Calculated properties

formula; symmetry; theory; result; measured
nickel orthosilicate; #65; r²SCAN+U+rVV10; formation energy from the elements -1.95 eV per atom; Ni2SiO4 (Pnma): formation enthalpy -1397 kJ/mol (298 K)
KEuTi2O6; #8; r2SCAN meta-GGA; mean atomic volume 11.8 Å^3/atom; -